Calculated properties

compound & symmetry & system & functional & result \\
\hline
Si$_4$GeSn$_3$ & Cmm2 & - & LDA & transverse wave speed c$_T$ in a polycrystalline solid 3.102 km/s; Debye temperature (elastic) 353.2 K \\
TlAsSe2 & R3m & on the lattice of TlAsTe2 & LC-ωPBE+SOC & frequency of the lowest Γ-point optical mode (negative values denote imaginary frequencies) -168.8 cm^-1 \\
Zn$_3$MgS$_2$SeTe & Pm & - & PET-OMat-S (machine-learned potential) & V/N 24.1 Å3/atom \\
B19 MoIr & Pmma & -3% uniaxial strain along [001] & PBEsol+DMFT & largest long-lived d-shell local moment in the paramagnetic state 0.109 μB; maximum short-time (τ = 0) d-shell moment 1.759 μB; m*/m$_{band}$ 1.075 \\